Simulation summary

With PBE, we obtain for NdTeCl (space group Pnma, No. 62) a heat of formation of -1.84 eV atom⁻¹.

Calculations on W$_{2}$Zr (space group P6$_{3}$/mmc, No. 194) (treated as non-magnetic) with r2SCAN yield a heat of formation of -0.10 eV atom⁻¹.